DFT results

compound, symmetry, system, functional, result
ordered Ta0.75Nb0.25C, Pmmm, -, DFT-PBEsol, density of states within about 0.2 eV of the Fermi level 0.300 states/eV per atom
Ga2ScAlO6, P1, +1.5% biaxial strain in the (100) plane, DFT-PBEsol, computed smallest direct gap 3.116 eV